Calculated properties

compound; system; method; remark; result
second transition state in the aqueous cleavage of the B-O bond of B(OH)2-OPO(OH)2 (a cluster model of borophosphosilicate glass) by HF; "3 further explicit waters, etchant at 1 mol/L, associative path; at this point: B-O breaks"; B3LYP-D4/C-PCM; -; "B-O distance (bond to the leaving group) 2.127 Å; magnitude of the imaginary frequency 122 cm-1"
tetragonal (P42/nmc) HfO2 with Mg on 6.25% of the cation sites and compensating vacancies on 3.12% of the O sites; clamped to the polar phase's (001) plane at 0% biaxial strain, in its own lowest orientation, one quasi-random Hf30Mg2O62 cell; PBEsol; "not checked against measurements; the tetragonal cell is distorted, and is tetragonal only on average"; mean optical permittivity 4.98
hydroxylated monoclinic HfO2 (-111) facet with 2.3 terminal OH and 2.3 μ-OH groups per nm²; In atom (bonded to 3 C, and to O of the surface) of intact adsorbed InMe3, coverage 0.76 × 10¹⁴ cm⁻²; HSE06 ΔSCF on r2SCAN+rVV10 geometries; "its lab check passed, but had no case like this; its calibration, in a metal, may not carry over"; core-level In 3d5/2 binding energy (from the vacuum level of the adsorbate-free surface, calibrated to one measured line) 449.44 eV
CH2 on CH-precovered Ir(111) (7.8 CH/nm²); lateral cell area: 1.03 nm²; r2SCAN+rVV10//rev-vdW-DF2; "the same calculation in rev-vdW-DF2 missed its lab check on clean surfaces; an adsorbed state may be short-lived"; change in adsorption energy from the clean surface (positive if weaker) 0.32 eV
reaction TiCl4* + Si* → TiCl3* + SiCl* on Si-terminated C54-TiSi2(111); -; RPBE//rev-vdW-DF2; "this method puts whole depositions too far uphill; the surface itself rearranges"; reaction energy (each species adsorbed separately) -0.43 eV
amorphous Ga-Zn oxide (Ga:Zn = 1:1); "Zn atom (bonded to 4 O; 3.77 Å from the defect) at interstitial H (charge -1; as H on metal; nearest metals Zn at 1.6 Å, Zn at 1.9 Å, Ga at 2.2 Å, Ga at 3.0 Å and Ga at 3.1 Å)"; LAK on r2SCAN geometries; "such values missed their lab check; a learned potential made the glass; usually not the lowest form at this charge"; quadrupole coupling C_Q of ⁶⁷Zn -23.9 MHz
an isolated pair of neutral S and Nb atoms; lowest electronic state found, spin-unrestricted; scalar-relativistic MP2; unlike r2SCAN's; net number of unpaired spins (1.2 Å apart) 3
NO on Si(111) whose top Si atoms each carry one CH3; molecular adsorption, coverage 0.87 nm⁻²; RPBE-D3//r2SCAN+rVV10; "not checked against measurements; the gap nearly closes, so it's sensitive to the cell and method; at best metastable, as a reacted form is lower in r2SCAN+rVV10"; adsorption energy (negative if bound) -0.10 eV
amorphous In-Ga-Zn oxide (In:Ga:Zn = 2:1:2); O atom (bonded to 1 In and 3 Zn at 1.99 to 2.24 Å), defect-free, quenched sample 3; r2SCAN with semicore states; "such values missed their lab check; a learned potential made the glass"; quadrupole coupling C_Q of ¹⁷O -3.55 MHz
reaction Pt(MeCp)(CH3)3* → Pt(MeCp)(CH2)(CH3)2* + H* on Si-terminated PtSi(011) (axes b < a < c); -; optB88-vdW//rev-vdW-DF2; the same calculation in rev-vdW-DF2 missed its lab check; "activation barrier from the adsorbed reactant 1.57 eV; energy of the transition state relative to the gas-phase reactant 0.45 eV"
third transition state in the aqueous oxidation of the Si-H bond of Si(GeH3)(SiH3)(OH)-H (a cluster model of SiGe) by peracetic acid; "3 further explicit waters, etchant at 1 mol/L, multistep oxidation; at this point: H-O forms, Si-H breaks, O-O breaks and 3 H transfers"; B3LYP-D4/C-PCM; -; "Si-H distance (bond to the leaving group) 1.588 Å; magnitude of the imaginary frequency 578 cm-1"
Cu2O(100) with a bridging OH density of 5.6 nm⁻², as a model of the native oxide on Cu; reaction O-H* + Ru(EtCp)(dmpd) → O-Ru(EtCp)* + Hdmpd (Ru(EtCp)(dmpd) = (2,4-dimethylpentadienyl)(ethylcyclopentadienyl)ruthenium), 1.43 nm² slab cell, gas phase at 10 Pa; transition-state theory on optB88-vdW//r2SCAN+rVV10; "r2SCAN+rVV10 missed its lab check on sticking probabilities; crowded by its periodic images; the saddle may be that of another motion"; "log10 of the net rate per site in s⁻¹, ignoring competing reactions (150 °C) -2.8; log10 of the net rate per site in s⁻¹, ignoring competing reactions (250 °C) -2.6; log10 of the net rate per site in s⁻¹, ignoring competing reactions (350 °C) -2.4; log10 of the net rate per site in s⁻¹, ignoring competing reactions (450 °C) -2.3"
metathesis reaction CuI + Zn(C2H5)2 → Cu(C2H5) + Zn(C2H5)I in the gas phase; -; PBE0-D3(BJ)//ωB97X-D3(BJ); not checked against measurements; reaction enthalpy at 298 K 1.9 kJ/mol
reaction CH3O* → HCHO* + H* on Si-terminated ZrSi2(021) (axes c < a < b); -; rev-vdW-DF2; not checked against measurements; reaction energy (each species adsorbed separately) 0.39 eV
aluminum nitride (AlN); point defect W_i, uncharged defects at 1E20/cm3, 300 K, relaxation-time approx.; r2SCAN + T-matrix and Boltzmann transport; this method missed its lab check; "phonon frequency (below which 50% of the heat is carried) 3.4 THz; phonon mean free path (below which 50% of the heat is carried) 70 nm"
amorphous SiO2 with a surface OH density of 4.1 nm⁻²; "band of the Si-O stretch of O bonded to two Si (mixed with the O-Si stretch of SiH3 bonded to O; one mode per cell) at the reacting site after the step O-H* + SiH3(NiPr2) → O-SiH3* + HNiPr2, A_cell = 1.5 nm²"; rev-vdW-DF2; "not checked against measurements; one small patch, and a learned potential made the glass; the product may have lower forms"; infrared intensity (per cell, field normal to the surface) 110 km/mol